First-principles data

Formula	Space group	System	Functional	Remark	N(E) within ~0.4 eV of E<sub>F</sub> [states/eV per atom]
Au2 Pt1	I4/mmm, No. 139	neutral Au self-interstitial, simulation box of 27 atoms	optB88-vdW	doubtful	0.581
gamma-zirconium monohydride	-	-	LDA	-	0.588